DFT results

CaLaMgTaO6 in Pc was studied in r2SCAN shifted to the HSE06 gap, where its refractive index at 589 nm (at 18° from c) equals 2.02, its refractive index at 589 nm (along b) equals 2.03 and its refractive index at 589 nm (at 17° from a) equals 2.04. Within r2SCAN+U+rVV10 shifted to the HSE06 gap, MnH2I2 in C2/m is found to have a refractive index at 589 nm (at 7° from c) of 1.94, a refractive index at 589 nm (along b) of 2.03 and a refractive index at 589 nm (nearly perpendicular to the bc plane) of 2.05. Within r2SCAN+U shifted to the HSE06 gap, Na4NiPd3O8 in C2/m is found to have a refractive index at 589 nm (at 21° from a) of 2.21, a refractive index at 589 nm (along b) of 2.66 and a refractive index at 589 nm (at 53° from c) of 3.09. Within r2SCAN+rVV10 shifted to the HSE06 gap, InGaHfCl6 in P312 is found to have a refractive index at 589 nm (across c) of 2.11 and a refractive index at 589 nm (along c) of 1.99. GeSiON2 in Cm was studied in r2SCAN shifted to the HSE06 gap, where its refractive index at 589 nm (along b) equals 1.80, its refractive index at 589 nm (at 14° from a) equals 1.86 and its refractive index at 589 nm (at 13° from c) equals 1.89. Hg2SnS2Br2 in P21/c was studied in r2SCAN+rVV10 shifted to the HSE06 gap, where its refractive index at 589 nm (at 15° from c) equals 2.60, its refractive index at 589 nm (along b) equals 2.68 and its refractive index at 589 nm (at 19° from a) equals 2.69. Pr3OsO7 in Cmcm was studied in r2SCAN shifted to the HSE06 gap, where its refractive index at 589 nm (along a) equals 2.28, its refractive index at 589 nm (along b) equals 2.28 and its refractive index at 589 nm (along c) equals 2.46. Within r2SCAN+rVV10 shifted to the HSE06 gap, Tl2SrBr4 in C2/m is found to have a refractive index at 589 nm (at 31° from a) of 2.09, a refractive index at 589 nm (along b) of 2.12 and a refractive index at 589 nm (at 58° from c) of 2.16. TlAg2InBr6 in R3 was studied in r2SCAN+rVV10 shifted to the HSE06 gap, where its refractive index at 589 nm (across c) equals 2.21 and its refractive index at 589 nm (along c) equals 2.20. RaCd2P2 in P-3m1 was studied in r2SCAN+rVV10 shifted to the HSE06 gap, where its refractive index at 589 nm (across c) equals 3.84 and its refractive index at 589 nm (along c) equals 3.74. Within r2SCAN+rVV10 shifted to the HSE06 gap, C2H4Cl2 in Pnma is found to have a refractive index at 589 nm (along a) of 1.58, a refractive index at 589 nm (along b) of 1.74 and a refractive index at 589 nm (along c) of 1.64. Ba2ScAlS5 in Cmc21 was studied in r2SCAN+rVV10 shifted to the HSE06 gap, where its refractive index at 589 nm (along a) equals 2.40, its refractive index at 589 nm (along b) equals 2.36 and its refractive index at 589 nm (along c) equals 2.34. BaAg(SeO4)2 in P-1 was studied in r2SCAN shifted to the HSE06 gap, where its refractive index at 589 nm (at 55° from b) equals 1.82, its refractive index at 589 nm (at 23° from c) equals 2.06 and its refractive index at 589 nm (at 21° from a) equals 2.15. Within r2SCAN+rVV10 shifted to the HSE06 gap, KSb2Cl7 in P-1 is found to have a refractive index at 589 nm (at 40° from a) of 1.99, a refractive index at 589 nm (at 55° from b) of 2.04 and a refractive index at 589 nm (at 36° from b) of 2.08. LiMnNp2O8 in Cmmm was studied in r2SCAN shifted to the HSE06 gap, where its refractive index at 589 nm (along a) equals 2.59, its refractive index at 589 nm (along b) equals 2.22 and its refractive index at 589 nm (along c) equals 2.52. Na2Pd(NO2)4 in Pna21 was studied in r2SCAN shifted to the HSE06 gap, where its refractive index at 589 nm (along a) equals 1.85, its refractive index at 589 nm (along b) equals 1.84 and its refractive index at 589 nm (along c) equals 1.95. Within r2SCAN+U+rVV10 shifted to the HSE06 gap, Tl2SrFeBr6 in P-1 is found to have a refractive index at 589 nm (at 29° from a) of 2.03, a refractive index at 589 nm (at 6° from c) of 2.04 and a refractive index at 589 nm (at 50° from b) of 2.06. Within r2SCAN shifted to the HSE06 gap, HgCrPuO6 in P21/c is found to have a refractive index at 589 nm (at 30° from c) of 2.16, a refractive index at 589 nm (along b) of 2.36 and a refractive index at 589 nm (at 43° from a) of 2.50. Within r2SCAN+rVV10 shifted to the HSE06 gap, C8H10Ag2N6O4S in C2/c is found to have a refractive index at 589 nm (at 48° from a) of 1.78, a refractive index at 589 nm (along b) of 1.85 and a refractive index at 589 nm (at 30° from c) of 1.99. Within r2SCAN shifted to the HSE06 gap, RbCuC2 in P4/mmm is found to have a refractive index at 589 nm (across c) of 1.69 and a refractive index at 589 nm (along c) of 2.51. Within r2SCAN+U shifted to the HSE06 gap, Sr2Co(SeO3)2Cl2 in P21/c is found to have a refractive index at 589 nm (perpendicular to the ab plane) of 1.81, a refractive index at 589 nm (along a) of 1.89 and a refractive index at 589 nm (along b) of 1.89. KAlPo2 in I4/mcm was studied in r2SCAN shifted to the HSE06 gap + SOC, where its refractive index at 589 nm (across c) equals 3.21 and its refractive index at 589 nm (along c) equals 3.87. C30H26MnN4O4S2 in P-1 was studied in r2SCAN+rVV10 shifted to the HSE06 gap, where its refractive index at 589 nm (at 41° from b) equals 1.73, its refractive index at 589 nm (at 35° from a) equals 1.90 and its refractive index at 589 nm (at 43° from c) equals 2.17. Cs6Au2HCl3 in C2/m was studied in r2SCAN+rVV10 shifted to the HSE06 gap, where its refractive index at 589 nm (perpendicular to the ab plane) equals 1.82, its refractive index at 589 nm (along a) equals 1.83 and its refractive index at 589 nm (along b) equals 1.83.